First-principles data

- amorphous InGaZnO4 (cooled at 270 K/ps), O atom (bonded to 2 In and 1 Zn; 3.36 Å from the defect) at an O vacancy (charge +2; the missing O was bonded to 2 In and 1 Ga; nearest metals Ga at 2.1 Å, In at 2.4 Å, In at 2.8 Å, Ga at 3.5 Å and In at 3.8 Å): r²SCAN (remark: such values missed their lab check; a learned potential made the glass; includes a lasting rearrangement of the glass) ¹⁷O quadrupole coupling constant (C_Q) 5.76 MHz, quadrupole asymmetry parameter η 0.63